DFT results

HSE06 run on Y2Sc3InN6 (C2), neutral point defect Y_Sc (site 1 of 3), 36-atom cell, chemical potentials of the pure elements (remark: doubtful: it includes the strain energy of another functional's geometry) finished: ΔEf = 0.48 eV
BEEF-vdW run on Ca3TaO6 (R-3), neutral point defect Vac_O (site 2 of 2), calculated in a cell of 40 atoms finished: DOS within ~0.4 eV of EF = 0.749 states/eV per atom